Calculated properties

NbPtTl in F-43m, no. 216; QSGW; theoretical E_gap 1.0 eV
ScBiO4 in P2/c, no. 13; GGA-PBEsol (remark: doubtful); hole eff. mass (directional harmonic avg.) 2.218 mₑ
ScGa4AlN6 in P3m1; r2SCAN meta-GGA; hole eff. mass (directional harmonic avg.) 0.688 mₑ
copper(I) tetracyanoborate in P-43m, no. 215, (111) plane strained biaxially by +2.4%, remaining dimensions unchanged; DFT-LDA; strain energy E_s 6.941 meV atom⁻¹; mean in-plane stress σ_∥ (positive = tensile) 3.704 GPa
RhZnSn in F-43m; PET-OMAD-S (machine-learned potential); volume per atom 18 Å³ per atom
TiIrSi2 in Pmn2_1, no. 31; r2SCAN meta-GGA; N(E) within ~0.2 eV of E_F 0.469 states/eV per atom
gallium niobate in I-4m2, no. 119; GGA-PBEsol (remark: doubtful); effective mass of electrons 0.53 mₑ
In2SbGaAlAs5 in Cm; B3LYP; volume per atom 28 Å³ per atom
Hf3Co2Cu in P4/mmm, no. 123; MS-PBEl; ΔE_f -0.3 eV/atom
Sn2ZnO3 in P2_1/m, no. 11; AK13; hole eff. mass (directional harmonic avg.) 1.652 mₑ
tantalum phosphide in I4_1md, no. 109; PET-MAD-S 1.6+D3(BJ) (machine-learned potential); volume per atom 15 Å³ per atom
LuSnSbO6 in P312, no. 149; GGA-PBEsol; ΔE_f -2.2 eV/atom